Calculated properties

- amorphous SiBCN with 8% H (modelled as Si28B24N54C8H10), reaction Si-C + CH3OH → Si-OCH3 + H-C of one molecule with one Si-C bond, at one 1.9 Å bond picked as typical, with the attacked Si bonded to 2 N and 2 C, and the leaving C to 2 B and 2 Si at angles of 95°, 115° and 130° to the bond, in the product: r²SCAN+rVV10 (remark: the glass is a bond-switching model; other bonds change too; the attacked bond doesn't fully break) distance from the attacked Si to the leaving C 2.09 Å, distance from the attacked Si to the molecule's O 1.98 Å, distance from the molecule's O to the transferred H 2.68 Å, distance from the leaving C to the transferred H 1.14 Å
- hydrogenated amorphous silicon-carbon alloy (a-SiC:H) with 42 at.% H (model composition Si40C44H60), reaction Si-C + HBr → Si-Br + H-C of one molecule with one Si-C bond, at one 1.9 Å bond picked for a low transition state, with the attacked Si bonded to 4 C, and the leaving C to 4 Si at angles of 84°, 104° and 136° to the bond, with the molecule beside it, before it reacts: r²SCAN+rVV10 (remark: the glass is a bond-switching model; the molecule is no longer intact at the start) distance from the attacked Si to the leaving C 2.05 Å, distance from the attacked Si to the molecule's Br 3.55 Å, distance from the molecule's Br to the transferred H 2.17 Å, distance from the leaving C to the transferred H 1.17 Å
- amorphous silicon oxycarbide with 9% C and no H (modelled as Si42C10O64), reaction Si-C + CH3OH → Si-OCH3 + H-C of one molecule with one Si-C bond, at one 1.92 Å bond picked as typical, with the attacked Si bonded to 2 O and 2 C, and the leaving C to 4 Si at angles of 100°, 110° and 113° to the bond, with the molecule beside it, before it reacts: r²SCAN+rVV10 (remark: the glass is a bond-switching model) distance from the attacked Si to the leaving C 1.93 Å, distance from the attacked Si to the molecule's O 4.63 Å, distance from the molecule's O to the transferred H 0.97 Å, distance from the leaving C to the transferred H 4.15 Å